Simulation summary

* monoclinic ZrO2 (No. 14), complex formed by chlorine replacing oxygen and strontium replacing zirconium, charge -2, spin 1/2, on the O site with 3 Zr at a mean 2.09 Å, about C1 symmetry, nucleus: Sr with 6 O at 2.28 to 2.52 Å and 1 Cl at 2.74 Å, part of the defect, 3.64 Å from the atom with the most spin: PBEsol on HSE06 geometries (remark: the isotropic part lacks core polarization) isotropic ⁸⁷Sr hyperfine coupling a 0.29 MHz, axial ⁸⁷Sr hyperfine coupling b (A∥ = a + 2b) -0.12 MHz
* tetragonal SrTiO3, complex formed by fluorine replacing oxygen and magnesium replacing titanium, charge 0, spin 1/2, on the O site with 4 Sr and 2 Ti at a mean 2.49 Å, about C1 symmetry, nucleus: Sr with 11 O at 2.61 to 2.92 Å and 1 F at 2.97 Å, 2.72 Å from the atom with the most spin: DD-PBE0 on HSE06 geometries (remark: this charge is never the stable one; some of the distortion may be the host's own; the isotropic part lacks core polarization) isotropic ⁸⁷Sr hyperfine coupling a 3.52 MHz, axial ⁸⁷Sr hyperfine coupling b (A∥ = a + 2b) -0.36 MHz